crystal & symmetry & system & functional & remark & result & expt. \\
\hline
Pd6Cu2B & P-3m1 & - & r²SCAN & - & bulk modulus 169 GPa & - \\
EuAlSi & P63/mmc & - & r²SCAN & - & shear modulus 49 GPa; Young's modulus 117 GPa & - \\
TmPd2Sb & Fm-3m & compare: mixture & GGA-PBE & 4f levels left out & volume in PBE 19.37 Å³ per atom; formation energy in PBE -0.857 eV per atom & - \\
NdOs$_2$B$_2$ (neodymium osmium boride) & Fddd & - & GGA-PBE & 4f levels left out & calculated band gap 0.0 eV & - \\
Ba3In2P4 & C2/c & - & GGA-PBE & - & magnetic moment 0.0 μB per atom & - \\
NaSrLuCl$_6$ (sodium strontium lutetium chloride) & P$\bar{3}$1c & - & GGA-PBE & - & formation energy -2.3 eV per atom & - \\
CuAl3TaN5 & R3m & - & HSE & - & calculated least direct gap 1.87 eV; density 5.88 g/cm³; energy above competing phases 66 meV/atom & - \\
NiTi$_2$N$_2$ (nickel titanium nitride) & I4/mmm & - & r²SCAN & - & shear modulus 155 GPa; Young's modulus 388 GPa & - \\
K$_2$HgIn$_2$O$_5$ (potassium mercury indium oxide) & P$\bar{1}$ & - & HSE & - & calculated band gap 3.1 eV & - \\
TlCdZrF$_7$ (thallium cadmium zirconium fluoride) & Cmcm & - & r²SCAN & - & formation energy -3.2 eV per atom & - \\
MgMn2O4 & Pm & - & r2SCAN+U & - & largest atomic moment 3.64 μB; magnetisation 0.00 T; size of the spin polarisation at Fermi level 0.0 %; lead of parallel spins over the best other order -30 meV per magnetic atom & MgMn2O4 (phase not stated): saturation moment per atom 0.029 μB (4.2 K, approximate) \\
Mn$_2$NiN (manganese nickel nitride) & I4/mmm & - & r2SCAN+rVV10 & - & density 6.95 g/cm³; energy above competing phases 332 meV/atom; cohesive energy 4.31 eV/atom; states at Fermi level 0.34 per eV per atom & - \\
Rb2NaMnF6 & I4/mmm & - & r²SCAN & - & density 4.01 g/cm³; energy above competing phases -32 meV/atom; cohesive energy 4.15 eV/atom & - \\
PaNS & P4/nmm & nonmagnetic calculation & r2SCAN+rVV10 & - & formation energy -2.2 eV per atom & - \\
Sr$_3$Sc$_2$O$_5$Cl$_2$ & I4/mmm & - & r2SCAN0 & - & formation energy -3.4 eV per atom & - \\
PbFCl-type samarium oxychloride & - & - & r2SCAN+rVV10 & - & bulk modulus 92 GPa & - \\
Zr-Ni-Al compound Zr$_2$NiAl$_3$ & P6$_3$/mmc & compare: mixture & GGA-PBEsol & - & volume in PBEsol 16.19 Å³ per atom; formation energy in PBEsol -0.594 eV per atom; largest moment on an atom in PBEsol 0.00 μB & - \\
AgFe3Se5 & C2221 & - & HSE & - & calculated band gap 0.9 eV & - \\
Li2Fe2WO8 & P1 & - & r2SCAN+U & - & largest atomic moment 3.90 μB; magnetisation 0.00 T; lead of parallel spins over the best other order -40 meV per magnetic atom & - \\
strontium phosphide (Sr$_3$P$_2$) & Pnma & - & r²SCAN & - & calculated band gap 1.0 eV & - \\
Ba$_3$BiMnF$_5$ (barium bismuth manganese fluoride) & R$\bar{3}$m & - & r²SCAN & - & density 5.63 g/cm³; cohesive energy 4.84 eV/atom & - \\
iron antimonate (FeSbO$_4$) & I4$_1$md & - & HSE & - & magnetic moment 0.0 μB per atom & - \\
Ba$_3$Au$_4$Se$_4$F$_2$ & I$\bar{4}$2m & - & r2SCAN+rVV10 & - & volume 24 Å³ per atom & - \\
Sc$_6$Be$_{16}$Ge$_7$ (scandium beryllium germanide) & Fm$\bar{3}$m & - & r²SCAN & - & magnetic moment 0.0 μB per atom & - \\
Fe8Zn2C & Cmmm & - & r²SCAN & - & density 7.77 g/cm³; cohesive energy 4.28 eV/atom; states at Fermi level 0.539 per eV per atom & - \\
Ba$_3$Pd$_2$O$_7$ (barium palladium oxide) & I4/mmm & - & r²SCAN & - & density 6.96 g/cm³; cohesive energy 4.63 eV/atom; states at Fermi level 0.56 per eV per atom & - \\
Cs$_2$Ag$_3$InSe$_4$ (cesium silver indium selenide) & P4$_2$/nnm & - & HSE & - & calculated band gap 1.7 eV & - \\
NiMnI2 & P3m1 & - & r2SCAN+rVV10 & - & volume 26 Å³ per atom & - \\
Mo$_3$Re$_3$Si$_2$ (molybdenum rhenium silicide) & R32 & - & r²SCAN & - & volume 14 Å³ per atom & - \\
sodium trichloromercurate (NaHgCl$_3$) & I$\bar{4}$m2 & - & r2SCAN+rVV10 & - & magnetic moment 0.0 μB per atom & - \\
LaThTaO$_6$ (lanthanum thorium tantalum oxide) & C2 & - & r²SCAN & - & volume 14 Å³ per atom & - \\
TaNCl$_2$ & Imm2 & - & GGA-PBE & - & formation energy -0.8 eV per atom & - \\